Bi₃Cd₂Ba₃ in P-4m2, no. 115 / PBE+D3(BJ) (remark: doubtful: it includes the strain energy of another functional's geometry) / enthalpy of formation: -0.47 eV/atom
Si₃CO₈ in C2, no. 5 / DFT (PBE) / hole effective mass (harmonic mean over directions): 2.232 m0
NbTi₃C₄ in P-43m, no. 215 / GFN1-xTB (tight binding) / V/N: 12.0 Å^3/atom
ordered Mg₀.₂₅Cd₀.₂₅Zn₀.₅O in Imm2, no. 44 / HSE06+D3(BJ) (remark: doubtful: it includes the strain energy of another functional's geometry) / energy difference ΔE with respect to the P4/mmm ordered configuration: 1.570 meV atom⁻¹
ReNbS₂Te₂ in P-6m2, no. 187 / rev-vdW-DF2 / length of lattice vector a: 3.408 Å / unit cell dimension c: 13.12 Å / calculated density: 7.529 g/cc / mean nearest-neighbor separation: 2.608 Å
CoO in I-4m2 / DFT-LDA / maximum local spin moment: 1.905 μ_B; vs experiment: CoO (rock salt, Fm-3m): ordered moment = 3.8 μB (for Co)
Al₅B₂P₇ in Imm2, no. 44, (001) plane strained biaxially by +3%, remaining dimensions unchanged / DFT (PBEsol) / CBM effective mass: 0.35 m0
nickel monosilicide in Pmmn, no. 59, at a pressure of 12 GPa / r2SCAN meta-GGA / average DOS within approximately ±0.2 eV of the Fermi level: 0.231 states/eV per atom / average electron speed at the Fermi level: 6.055 10⁵ m/s
Hf₂FeLiF₁₁ in C2/m, no. 12 / PBE+U / enthalpy of formation: -3.76 eV/atom
bcc indium metal / DFT (PBEsol) / average DOS within approximately ±0.2 eV of the Fermi level: 0.457 states/eV per atom / average electron speed at the Fermi level: 15.26 10⁵ m/s / C11: 41.71 GPa / C12: 44.32 GPa / C44: 11.06 GPa
Hf₅Te₄ in I4/m, no. 87, in the Ti₅Te₄ lattice / LAK / average DOS within approximately ±0.2 eV of the Fermi level: 0.442 states/eV per atom
NiPtCoMn in Pmmm, no. 47, -2.25% (100) biaxial strain / DFT (PBEsol) (remark: doubtful) / magnetic moment: 1.07 μB per atom